{"formula": "alpha-GeTe", "case": "substitutional Sb on the Ge site (Sb_Ge)", "xc": "DD-RSH-CAM", "remark": "a further charge may be stable; this method missed its lab check", "highest stable charge [e]": 1, "lowest stable charge [e]": 0.00}
{"formula": "diamond cubic Si", "sg": "Fd-3m", "case": "N on Si's site next to Pt on Si's site, charge +1, C3v symmetry, local vibrational mode: the only one, 2-fold degenerate", "xc": "r²SCAN", "isotope shift of the harmonic wavenumber (¹⁵N in place of ¹⁴N at the defect's N) [cm-1]": -14.2}
{"formula": "a-MgSiO3", "case": "reaction Si-O + HF → Si-F + H-O of one molecule with one Si-O bond, for one 1.65 Å Si–O bond chosen for a low-energy transition state, attacked Si bonded to 4 O, leaving O bonded to 1 Si and 2 Mg at 93° and 113° to that bond", "xc": "rev-vdW-DF2 on r2SCAN+rVV10 geometries", "remark": "the same calculation in r2SCAN+rVV10 missed its lab check on reaction energies; a learned potential made the glass; other bonds change too; the search is unsure in glasses with a metal; the molecule splits at another bond first", "reaction energy (from the free gas and the empty glass, negative if favourable) [eV]": -0.54}
{"formula": "HfO2 (polar orthorhombic Pca2₁) doped with B on 12.5% of the cation sublattice and charge-balanced by vacancies on 3.12% of O sites", "case": "σ = 0, Hf28B4O62 SQS (one configuration), monodomain, direction 1 = longest axis, direction 3 = +P defined from the fluorite structure", "xc": "r²SCAN", "remark": "not checked against measurements", "piezoelectric constant d33 [pm/V]": -1.2, "piezoelectric constant d31 [pm/V]": -4.5, "piezoelectric constant d32 [pm/V]": -0.8, "piezoelectric constant d15 [pm/V]": -5.0, "piezoelectric constant d24 [pm/V]": 3.4, "piezoelectric constant d33,f of a clamped film (along c) [pm/V]": -2.61}
{"formula": "cluster of 3 cobalt atoms on the (101) face of α-cristobalite SiO2 bearing 4.9 silicon-bound CH3 groups per square nanometer", "case": "most stable 3D or vertical isomer", "xc": "r2SCAN+rVV10", "shortest Co-Co distance within the cluster [Å]": 2.25, "shortest distance to a surface O atom [Å]": 2.04, "net Bader charge on the cluster [e]": 0.06, "net Hirshfeld spin moment on the cluster [μB]": 6.8, "adhesion energy against the free cluster frozen in this shape (positive if bound) [eV]": 0.99}
{"formula": "bare W(110) slab", "case": "HfCl4 adsorbed on a full inhibitor layer of C6H6 (bound by C6H6 → C6H5* + ½ H2; 2.7 per nm²), simulation cell cross-section 1.48 nm²", "xc": "r2SCAN+rVV10", "shortest distance from the molecule's Hf to an inhibitor's C [Å]": 2.65, "height of the precursor's Hf above the undisturbed layer's top heavy atom [Å]": 2.5, "net Bader charge of the adsorbed molecule [e]": -0.10}
{"formula": "CCHCHCHC on the Si-terminated (110) surface of Mo5Si3", "xc": "optB88-vdW//rev-vdW-DF2", "remark": "the same calculation in rev-vdW-DF2 missed its lab check", "formation energy (against CH4(g) and H2(g)) [eV]": 5.68}
{"formula": "+2 charged peroxide defect (self-trapped holes) in amorphous Ga2O3", "case": "on atoms within a few Å of an O site at the top of the valence band, originally bonded to Ga at 1.84 Å, Ga at 1.90 Å", "xc": "HSE", "remark": "a learned potential made the glass; not checked against measurements, and a related check on crystals missed; one site in one model; includes a lasting rearrangement of the glass", "transition level below conduction band (+2/0) [eV]": 2.38, "transition level above valence band (+2/0) [eV]": 1.05}
{"formula": "potassium ad-atom on a single freestanding sheet of 2H-phase MoTe2", "xc": "r2SCAN+rVV10", "remark": "depends on the cell's size; a carrier spreads over the cell; not checked against measurements", "binding energy of the free neutral atom to the sheet (positive if bound) [eV]": 1.63}
{"formula": "gas-phase reaction GeFI3⁻ → GeFI2⁻ + I", "xc": "ωB97M-V//ωB97X-D3(BJ)", "remark": "not checked against measurements", "dissociation energy at 0 K [eV]": 1.02}
{"formula": "acid ionization of [InF3(H2O)4] to [InF3(OH)(H2O)2]⁻ and H⁺ with loss of H2O in aqueous solution", "xc": "DLPNO-CCSD(T)/CBS//B3LYP-D4 plus ωB97M-V/SMD solvation with no outer waters and a literature proton hydration energy", "remark": "the same calculation in ωB97M-V/SMD missed its lab check; the method's mean absolute error on like measurements is 4.4 log units", "pKa at 25 °C": 4.2}
{"formula": "non-crystalline In-Zn oxide of metal composition In:Zn = 2:1", "case": "O atom (bonded to 3 In; 1.90 Å from the defect) at interstitial H (charge -1; as a hydroxyl; nearest metals In at 2.5 Å, In at 2.8 Å, In at 2.8 Å, In at 3.1 Å and In at 3.4 Å)", "xc": "LAK on r2SCAN geometries", "remark": "such values missed their lab check; a learned potential made the glass; metals trap two of the electrons, and in HSE06 such forms are almost never as stable as charge +1; includes a lasting rearrangement of the glass", "quadrupole coupling C_Q of ¹⁷O [MHz]": 3.71}